formula & space group & system & theory & remark & result \\
\hline
Nb$_3$Mo$_3$PbGe & No. 146 & under uniaxial strain of +1% in the [0001] direction & HSE06 & - & near-Fermi-level density of states (DOS, window half-width ≈ 0.2 eV) 0.327 states/eV per atom; E$_{strain}$ 1.192 meV per atom; stress along the uniaxial loading direction (positive for tension) 2.289 GPa \\
hexagonal C40 TiSi$_2$ & - & at p = 4.5 GPa & GGA-PBEsol & - & near-Fermi-level density of states (DOS, window half-width ≈ 0.2 eV) 0.389 states/eV per atom \\
W$_3$Pt$_2$Ni & No. 123 & - & GGA-PBEsol & - & near-Fermi-level density of states (DOS, window half-width ≈ 0.2 eV) 0.687 states/eV per atom; isotropic shear modulus μ (Hill approximation) 156.0 GPa; E$_{Hill}$ 401.5 GPa; elastic stiffness coefficient c$_{11}$ 637.9 GPa; elastic stiffness coefficient c$_{12}$ 109.6 GPa; elastic stiffness coefficient c$_{13}$ 209.2 GPa \\
MnFePdNi$_5$ & No. 38 & - & HSE06 & - & near-Fermi-level density of states (DOS, window half-width ≈ 0.2 eV) 0.168 states/eV per atom; degree of spin polarisation around E$_F$ 16.03 %; max. atomic spin moment m$_s$ 4.033 μB \\
NbWGe$_2$Si$_2$ & No. 12 & +1.6% isotropic strain within the (001) plane & LDA & - & near-Fermi-level density of states (DOS, window half-width ≈ 0.2 eV) 0.260 states/eV per atom; E$_{strain}$ 9.129 meV per atom; mean in-plane stress σ$_∥$ (positive = tensile) 6.276 GPa \\
Sc2FeCo3 & R-3m & -0.8% biaxial strain in the (0001) plane & TASK & - & near-Fermi-level density of states (DOS, window half-width ≈ 0.2 eV) 0.658 states/eV per atom; degree of spin polarisation around E$_F$ -61.12 %; max. atomic spin moment m$_s$ 2.619 μB \\
NbAu$_2$ & No. 191 & - & OFR2 & - & near-Fermi-level density of states (DOS, window half-width ≈ 0.2 eV) 0.320 states/eV per atom; mean carrier speed at the Fermi energy 6.008 10⁵ m/s \\
TiTaNbCo & No. 216 & in the TiTaMoCo lattice & r²SCAN & - & near-Fermi-level density of states (DOS, window half-width ≈ 0.2 eV) 0.854 states/eV per atom; mean carrier speed at the Fermi energy 3.018 10⁵ m/s; degree of spin polarisation around E$_F$ -29.32 %; isotropic shear modulus μ (Hill approximation) 73.56 GPa; E$_{Hill}$ 194.6 GPa; elastic stiffness coefficient c$_{11}$ 314.4 GPa \\
1T-TiS$_2$ & - & under uniaxial strain of -2% in the [0001] direction & rev-vdW-DF2 & - & near-Fermi-level density of states (DOS, window half-width ≈ 0.2 eV) 0.188 states/eV per atom; mean carrier speed at the Fermi energy 2.957 10⁵ m/s; E$_{strain}$ 1.415 meV per atom; stress along the uniaxial loading direction (positive for tension) -1.025 GPa \\
TiS & No. 187 & +0.8% isotropic strain within the (11-20) plane & GFN1-xTB (tight binding) & - & near-Fermi-level density of states (DOS, window half-width ≈ 0.2 eV) 2.217 states/eV per atom; mean carrier speed at the Fermi energy 0.587 10⁵ m/s; mean in-plane stress σ$_∥$ (positive = tensile) 1.438 GPa \\
SrEu$_4$Mg & No. 123 & in the SrCa$_4$Mg lattice & r²SCAN & doubtful: the average over energy may be far from the value at the Fermi level itself, and can even change the other way & near-Fermi-level density of states (DOS, window half-width ≈ 0.2 eV) 1.398 states/eV per atom; degree of spin polarisation around E$_F$ 44.51 % \\
Hf4ZnIn3 & I4/mmm & - & GGA-PBEsol & - & near-Fermi-level density of states (DOS, window half-width ≈ 0.2 eV) 0.685 states/eV per atom \\